Formula; Symmetry; Functional; Worst-axis resistivity scaling figure of merit ρ0 × λ [×10⁻¹⁶ Ω m²]
NbMnNi4; C2/m; r²SCAN; 39.8
LaCu2GaSi; P4/nmm; r²SCAN; 17.9